DFT results

TiN(111), with a full layer of NH in the places of the next N, surface N atom (bonded to H and 3 Ti, and to Al of the adsorbate; donating an H bond to N; 0.2 Å above the adsorbate-free surface's top heavy atom) beside intact adsorbed AlMe3, coverage 1.08 per nm² / RPBE ΔSCF on r2SCAN+rVV10 geometries (remark: its lab check passed, but had no case like this; an idealized termination) / N 1s core-level binding energy (CLBE, Fermi-level reference, aligned to one measured peak): 396.89 eV / N 1s core-level shift with respect to the substrate line: -0.33 eV
α-cristobalite SiO2(101) with 4.9 Q³ silanols/nm², N atom (in C8H23N4Ta; bonded to 2 C and Ta) of the adsorbed product of the step O-Ta(NMe2)4* + H → O-Ta(NMe2)3(NMeCH2)* + H2 (earlier: Ta(NMe2)5 binds at O-H and loses NMe2 as HNMe2), areal coverage of 0.61 per square nanometer / PBEsol ΔSCF on r2SCAN+rVV10 geometries (remark: its lab check passed, but had no case like this; the product may have lower forms) / N 1s binding energy (referenced to the vacuum level of the adsorbate-free surface, calibrated to one measured line): 404.15 eV